formula  symmetry  method  result
orthorhombic Zr4Ga3Ge  Pmm2, orthorhombic  r2SCAN  Zr 4d partial density of states at the Fermi level per eV per Zr atom 0.82; Ga 4s partial density of states at the Fermi level per eV per Ga atom 0.005; Ga 4p partial density of states at the Fermi level per eV per Ga atom 0.12; Ge 4s partial density of states at the Fermi level per eV per Ge atom 0.004; Ge 4p partial density of states at the Fermi level per eV per Ge atom 0.058
rhombohedral Ca3Rh8In  R3m, rhombohedral  r2SCAN  Ca 3d partial density of states at the Fermi level per eV per Ca atom 0.11; Rh 4d partial density of states at the Fermi level per eV per Rh atom 1.20; In 5s partial density of states at the Fermi level per eV per In atom 0.074; In 5p partial density of states at the Fermi level per eV per In atom 0.077
V2WRu  P4/mmm  r2SCAN  V 3d partial density of states at the Fermi level per eV per V atom 0.52; W 5d partial density of states at the Fermi level per eV per W atom 0.30; Ru 4d partial density of states at the Fermi level per eV per Ru atom 0.30
orthorhombic Sc3ZnAl  Cmcm, orthorhombic  r2SCAN  Sc 3d partial density of states at the Fermi level per eV per Sc atom 0.81; Zn 3d partial density of states at the Fermi level per eV per Zn atom 0.017; Al 3p partial density of states at the Fermi level per eV per Al atom 0.15